Simulation summary

Zr3C2 [P-3m1, No. 164] by r2SCAN+rVV10 → volumetric mass density 6.32 g/cc, formation energy ΔE_cp relative to the most competing phases 39 meV atom⁻¹, cohesive energy 7.54 eV per atom, electronic density of states at the Fermi level N(E_F) 0.38 per eV per atom
Ag2SnF8 [C2/m] by HSE → calculated minimum direct band gap 2.70 eV